| Crystal | Space group | Theory | Density [g/cm³] | Mean distance to the nearest neighbour [Å] | Lattice constant a [Å] | Lattice constant b [Å] | Lattice constant c [Å] | Mean distance from the Zr site to its 6 nearest neighbours [Å] |
|---|---|---|---|---|---|---|---|---|
| ZrSO5 | Pnma | PBE | 2.923 | 1.612 | 11.76 | 5.603 | 7.012 | 2.114 |